The silicon self-interstitial (Si$_{i}$) in alpha-Si$_{3}$N$_{4}$ [P31c, No. 159] (growth conditions giving the lowest defect formation energy) was studied in r2SCAN with HSE06 band edges, where its E$_{form}$ at the VBM (q = +4) equals -0.58 eV and its E$_{form}$ at the VBM (q = +2) equals -0.27 eV.

Rb$_{2}$HgHCl$_{5}$ [Cmc2$_{1}$, No. 36] was studied in r2SCAN+rVV10, where its V$_{zz}$(Hg) equals -37.1 ×10²¹ V/m², its asymmetry parameter of the electric field gradient at Hg equals 0.27, its Hg quadrupolar coupling constant C$_{Q}$ (absolute value) equals 347 MHz and its highest nuclear quadrupole resonance frequency of mercury equals 176 MHz.

junitoite (CaZn$_{2}$Si$_{2}$O$_{7}$·H$_{2}$O) was studied in DFT-r2SCAN, where its refractive index for polarisation parallel to the a-axis equals 1.683, its refractive index for light polarized along the b axis equals 1.682 and its n (E ∥ c) equals 1.690. In the lab, CaZn2Si2O7(H2O) (junitoite) shows a refractive index of 1.664 (at 589 nm).

Within DFT-r2SCAN, CaRhIr [Imma, No. 74] is found to have a V$_{zz}$(Rh) of -3.66 ×10²¹ V/m² and an asymmetry parameter of the electric field gradient at Rh of 0.44.

Within r2SCAN+rVV10 with HSE06 band edges, the ε-GaSe(0001)/BP(111)B heterojunction is found to have a VBO (GaSe relative to BP) of -0.08 eV and a CBO (GaSe relative to BP) of -0.25 eV.

Within r2SCAN+rVV10 with HSE06 band edges, the CaTe(100)/Ga$_{2}$S$_{3}$(010) heterojunction is found to have a VBO (CaTe relative to Ga$_{2}$S$_{3}$) of 1.77 eV and a CBO (CaTe relative to Ga$_{2}$S$_{3}$) of 0.82 eV.

ordered Mg$_{0.5}$Cd$_{0.5}$Te [P3m1, No. 156] was studied in r2SCAN+rVV10, where its √⟨u²⟩ per Cartesian component for Mg at 298 K equals 0.148 angstrom, its √⟨u²⟩ per Cartesian component for Cd at 298 K equals 0.158 angstrom and its √⟨u²⟩ per Cartesian component for Te at 298 K equals 0.138 angstrom.

Within r2SCAN+rVV10, Ba$_{6}$RhO$_{2}$ [C2/m, No. 12] is found to have a ρ × λ (worst axis) of 517 ×10⁻¹⁶ Ω m².